Computed values

formula; space group; case; method; remark; result; measured
hexagonal AsO7SbSi; #173; under biaxial strain of +0.8% in the (11-20) plane; PBE; -; "harmonic mean of the directional hole effective masses 3.101 mₑ; E_strained − E_unstrained 0.617 meV/atom; average in-plane normal stress (+ tensile, − compressive) 1.142 GPa"; -
monoclinic MgO6Sn5; #6; -; r2SCAN+D3(BJ); -; harmonic mean of the directional hole effective masses 0.851 mₑ; -
orthorhombic ordered AlP0.5As0.25Sb0.25; #25; -; LDA; -; harmonic mean of the directional hole effective masses 0.370 mₑ; -
tetragonal FeGa3; #136; (001)-plane biaxial strain: +2.4%, cell clamped out of plane; PBEsol; -; "harmonic mean of the directional hole effective masses 1.201 mₑ; E_strained − E_unstrained 15.11 meV/atom; average in-plane normal stress (+ tensile, − compressive) 6.184 GPa"; -
polar orthorhombic O2Zr; -; under biaxial strain of +0.5% in the (001) plane; PBEsol; -; "harmonic mean of the directional hole effective masses 1.881 mₑ; E_strained − E_unstrained 0.744 meV/atom; average in-plane normal stress (+ tensile, − compressive) 2.150 GPa"; -
ScGa2AlO6; R3; -; MS2; doubtful; harmonic mean of the directional hole effective masses 1.797 mₑ; -
SiGe; Cm; +1.5% shear strain between [010] and [001]; optB88-vdW; -; harmonic mean of the directional hole effective masses 0.135 mₑ; -
trigonal BaGe2MgO8Sr2; #164; under biaxial strain of -3% in the (0001) plane; PBE; doubtful; "harmonic mean of the directional hole effective masses 1.481 mₑ; E_strained − E_unstrained 16.69 meV/atom"; -
AlSb; F-43m; -; PBE+D3; -; harmonic mean of the directional hole effective masses 0.176 mₑ; hole mass = 0.4 m_e (mean value)
tetragonal PbTe2Zn; #115; -; SCAN; -; harmonic mean of the directional hole effective masses 0.395 mₑ; -
MgZn2Se3; Imm2; +4.5% uniaxial strain along [001]; PBEsol; -; "harmonic mean of the directional hole effective masses 0.293 mₑ; E_strained − E_unstrained 6.157 meV/atom; σ (uniaxial, tension positive) 2.011 GPa"; -
tetragonal ordered SrSn0.5Ge0.5F4; #99; -; MS2; -; harmonic mean of the directional hole effective masses 3.569 mₑ; -
monoclinic BN6Sc2Y3; #8; -; r2SCAN; doubtful; harmonic mean of the directional hole effective masses 0.641 mₑ; -
tetragonal Ba2Hf3O9Sr; #123; -; PBE+U; doubtful; harmonic mean of the directional hole effective masses 1.315 mₑ; -
tetragonal CMg2Na2S; #99; under biaxial strain of -1.5% in the (001) plane; r2SCAN; doubtful; harmonic mean of the directional hole effective masses 1.905 mₑ; -
rhombohedral AsSbSeTe2; #160; -; LDA; doubtful: the gap is so narrow that the bands may be inverted; harmonic mean of the directional hole effective masses 0.117 mₑ; -
MgYGaO4; I4mm; -; PBEsol; -; harmonic mean of the directional hole effective masses 1.488 mₑ; -
SnSiO4; P2; +1% uniaxial strain along [010]; mBJ; -; harmonic mean of the directional hole effective masses 8.617 mₑ; -
LiGaO2; P4/mmm; +1.6% uniaxial strain along [001]; PBE+D3; doubtful; "harmonic mean of the directional hole effective masses 1.214 mₑ; E_strained − E_unstrained 3.139 meV/atom; σ (uniaxial, tension positive) 7.288 GPa"; -
trigonal Au3CsO2; #164; under biaxial strain of -0.75% in the (10-10) plane; vdW-DF-cx; doubtful: it relaxed to a cell whose proportions differ from the given one's by over 8%; "harmonic mean of the directional hole effective masses 0.444 mₑ; E_strained − E_unstrained 0.316 meV/atom; average in-plane normal stress (+ tensile, − compressive) -0.317 GPa"; -
GeSi2; C2/m; -1.5% uniaxial strain along [100]; LDA; doubtful: the gap is so narrow that the bands may be inverted; harmonic mean of the directional hole effective masses 0.215 mₑ; -
cubic HfO6SnSr2; #225; -; PBE; -; harmonic mean of the directional hole effective masses 1.234 mₑ; -
cubic O3PbZr; #221; -; PBE; doubtful; harmonic mean of the directional hole effective masses 1.638 mₑ; -
rhombohedral ordered Mg0.75Zn0.25Se0.25Te0.75; #160; -; PBE; -; harmonic mean of the directional hole effective masses 0.320 mₑ; -
LuYSc2O6; P4/mmm; on the lattice of LuYAl2O6; PBE; -; harmonic mean of the directional hole effective masses 0.630 mₑ; -
monoclinic ordered Ge0.25Si0.75O2; #12; +2% strain along [001], no Poisson relaxation; r2SCAN; -; harmonic mean of the directional hole effective masses 1.291 mₑ; -
HfSiC2; P3m1; -; GLLB-SC; -; harmonic mean of the directional hole effective masses 1.138 mₑ; -
cubic CaO3Ti; -; -; PBE; doubtful; harmonic mean of the directional hole effective masses 1.151 mₑ; -
trigonal LaO3Sc; #156; at 4 GPa; PBEsol; doubtful; harmonic mean of the directional hole effective masses 2.069 mₑ; -
trigonal InN3ScY; #156; shear strain of +1.5% between the [11-20] and [1-100] directions; PBE; doubtful; harmonic mean of the directional hole effective masses 0.473 mₑ; -
tetragonal AlCa2O6Ta; #87; -; RPBE; -; harmonic mean of the directional hole effective masses 1.911 mₑ; -
trigonal ordered Cd0.25Zn0.75S0.625Se0.375; #156; under biaxial strain of +1% in the (11-20) plane; PBEsol; -; "harmonic mean of the directional hole effective masses 0.357 mₑ; E_strained − E_unstrained 1.366 meV/atom; average in-plane normal stress (+ tensile, − compressive) 1.157 GPa"; -